DFT results

With PBE+D3(BJ), we obtain for a nanosheet of BiScSe<sub>2</sub>Te (untwisted bilayer, Te over deeper-lying Se) (remark: doubtful) a valence band maximum below the vacuum level of 3.91 eV.